## Gd2Co2B3C [P1], pressurized to 3 GPa
r2SCAN results
average DOS within approximately ±0.2 eV of the Fermi level: 0.417 states/eV per atom
near-EF spin polarization: 18.54 %
largest local spin magnetic moment μ_spin: 7.023 μB

## Mo3Se3S2Te [Cm]
GFN1-xTB (tight binding) results
remark: doubtful: it relaxed to a cell whose proportions differ from the given one's by over 8%
CBM effective mass: 0.99 m0